We ran PBEsol+U on Pb2HfTiO6 (space group P4mm) and found that its calculated bandgap energy is 2.43 eV.
We ran DFT-LDA on TiMoSi2 (space group No. 44) and found that its calculated bandgap energy is 0.00 eV.
We ran PW91 on the GaAl2As3(100) surface (space group No. 44) (8.0 Å thick) and found that its calculated bandgap energy is 1.14 eV.
We ran GGA-PBEsol on the NaCl-type LaSe(001) surface (12.2 Å thick) and found that its calculated bandgap energy is 0.00 eV. As measured, bulk LaSe (NaCl type, Fm-3m) has a band gap of 0 eV (a metal, no gap).